DFT results

According to PBE, Ta (Im-3m) has a lattice parameter a of 3.316 Å, a volumetric mass density of 16.49 g/cc and an average distance from each atom to its closest neighbor of 2.871 Å. Experiment gives it a = 3.303 Å (body-centered cubic, 293 K) and a density of 16.65 g/cm³ (bcc).

According to r²SCAN, GeSiO4 (P321) (P321 order with 62% unlike pairs) has an atomic volume of 17 Å³/atom.

At the PBEsol level, Au7Fe (I4/mmm) ([110] axis strained uniaxially by +1%) shows a mean ε_trans of -0.445 %.

According to PBEsol, CN3Ti4 (Cmmm) (under biaxial strain of -0.8% in the (010) plane) has a maximum first-shell C–neighbour separation r_max of 2.100 Å and a strain along the (010) plane normal of 0.318 %.

At the GFN1-xTB (tight binding) level, As2In6P3Sb (P31m) (under biaxial strain of +2% in the (0001) plane) shows a lowest ω_opt(Γ) (< 0 if imaginary) of 27.36 cm-1.

According to PBEsol, AlInNb6 (Pm-3) has a density of states within about 0.2 eV of the Fermi energy of 1.504 states/eV per atom.

At the PBE level, O6PbSn2Sr (Pmm2) shows a theoretical band gap of 0.9 eV.

At the PET-OMat-S (machine-learned potential) level, Fe4Pd (I4/mmm) shows a modulus of rigidity (Hill average) of 47.34 GPa, an E_VRH of 129.9 GPa, an elastic constant C11 of 212.5 GPa, an elastic constant C12 of 129.5 GPa, an elastic constant C13 of 162.2 GPa and an elastic constant C33 of 192.1 GPa.

According to PBE, CuZr (Pm-3m) (under biaxial strain of -3% in the (111) plane) (remark: doubtful) has a magnetic moment per atom of 0.2 μB/atom.

At the PET-OMat-S (machine-learned potential) level, Al2CuZr (P4/nmm) shows a formation energy per atom of -0.3 eV per atom.

According to PBEsol, NbO6Pb2Sn (I4mm) has a density of states within about 0.2 eV of the Fermi energy of 0.471 states/eV per atom.

According to LDA, Ag6AlSb (Pmm2) (remark: doubtful: it includes the strain energy of another functional's geometry) has a formation energy per atom of 0.0 eV per atom.

According to r²SCAN, indium sesquioxide (P3_121) (under biaxial strain of -0.5% in the (11-20) plane) has a theoretical band gap of 0.8 eV. In the lab, unstrained In2O3 (phase not stated) shows an optical gap of 3.7 eV (direct).

According to PET-MAD-S 1.6 (machine-learned potential), C4GeSn5 (R3m) (remark: doubtful: it relaxed to a cell whose proportions differ from the given one's by over 8%) has a bulk modulus B of 106 GPa.

At the RPBE level, B1 sodium bromide (pressurized to 6 GPa) shows a theoretical smallest direct gap of 4.796 eV. In experiments on NaBr (NaCl structure, Fm-3m) at ambient pressure, the band gap is 7.5 eV.

According to SevenNet-0 (machine-learned potential), BaCa3O (Pm-3m) has a formation energy per atom of -0.9 eV per atom.